DFT results

formula  symmetry  case  functional  three times the bulk modulus (3B) [GPa]
TaN (tantalum mononitride)  P$\bar{6}$m2, hexagonal  WC-type structure, in hydrostatic tension  r2SCAN  1083